Calculated properties

Q: What does DFT (PBEsol) give for the Nb-In compound Nb3In [Cmmm]?
A: The formation energy is 0.02 eV/atom.

Q: What does r2SCAN+rVV10 give for CdB2TiO6 [R-3]?
A: The formation energy is -2.63 eV/atom.

Task: estimate the RPA@r2SCAN result for Ti3Zn2Si [P4/mmm].
Answer: formation energy -0.28 eV/atom

Task: estimate the HSE06 hybrid DFT result for CoSrS2O8 [C2/m].
Answer: formation energy -1.93 eV/atom

Task: estimate the AM05 result for ZrMoTi2Si4 (zirconium molybdenum titanium silicide) [Pm].
Answer: formation energy -0.76 eV/atom

Task: estimate the DFT (PBEsol) result for B2Al2N3As [Cmm2].
Answer: formation energy -0.38 eV/atom

Task: estimate the r2SCAN meta-GGA result for ordered Mg0.75Cd0.25Ge2 [R-3m].
Answer: formation energy 0.03 eV/atom

Q: What does r2SCAN+rVV10 give for Zr6CN5 [R32]?
A: The formation energy is -1.42 eV/atom.

Q: What does r2SCAN meta-GGA give for Ca2PdPtN2 (calcium palladium platinum nitride) [Pmmm]?
A: The formation energy is -0.75 eV/atom.

Task: estimate the r2SCAN meta-GGA result for ordered Hf0.5Ti0.5IrCuGa [P-4m2].
Answer: formation energy -0.57 eV/atom

Task: estimate the DFT (PBEsol) result for InSc4C2S [P-6m2].
Answer: formation energy -1.00 eV/atom

Q: What does HSE06 hybrid DFT give for the Sc-Ti-Ir compound Sc3TiIr4 [P4/mmm] (remark: doubtful: it includes the strain energy of another functional's geometry)?
A: The formation energy is -1.16 eV/atom.